First-principles data

orthorhombic Ta2Ru3Sn (space group Pmmm), Sn-119 Mossbauer data / DFT-r2SCAN / Sn Mössbauer shift δ (w.r.t. CaSnO3 or SnO2): 1.31 mm/s / quadrupolar splitting for Sn: 0.71 mm/s / EFG tensor eigenvalue Vzz for Sn: -7.77 ×10²¹ V/m² / EFG asymmetry parameter η at the Sn site: 0.82
Sc4CoSn (space group C2/c), 119Sn Mössbauer spectrum / DFT-r2SCAN / Sn Mössbauer shift δ (w.r.t. CaSnO3 or SnO2): 1.76 mm/s / quadrupolar splitting for Sn: -1.11 mm/s / EFG tensor eigenvalue Vzz for Sn: 13.3 ×10²¹ V/m² / EFG asymmetry parameter η at the Sn site: 0.23
orthorhombic Sr4In3Sn (space group Pmm2), Sn-119 Mossbauer data / DFT-r2SCAN / Sn Mössbauer shift δ (w.r.t. CaSnO3 or SnO2): 1.93 mm/s / quadrupolar splitting for Sn: 1.02 mm/s / EFG tensor eigenvalue Vzz for Sn: -11.3 ×10²¹ V/m² / EFG asymmetry parameter η at the Sn site: 0.75
tetragonal Ca5Pd2Sn (space group I4/mcm), Sn-119 Mossbauer data / DFT-r2SCAN / Sn Mössbauer shift δ (w.r.t. CaSnO3 or SnO2): 1.91 mm/s / quadrupolar splitting for Sn: -0.16 mm/s / EFG tensor eigenvalue Vzz for Sn: 1.91 ×10²¹ V/m² / EFG asymmetry parameter η at the Sn site: 0.00
monoclinic Sr8AgSn2 (space group C2/m), Sn-119 Mossbauer data / DFT-r2SCAN / Sn Mössbauer shift δ (w.r.t. CaSnO3 or SnO2): 1.88 mm/s
tetragonal Ba5Pt2Sn (space group I4/mcm), Sn-119 Mossbauer data / DFT-r2SCAN / Sn Mössbauer shift δ (w.r.t. CaSnO3 or SnO2): 1.94 mm/s / quadrupolar splitting for Sn: 0.18 mm/s / EFG tensor eigenvalue Vzz for Sn: -2.16 ×10²¹ V/m² / EFG asymmetry parameter η at the Sn site: 0.00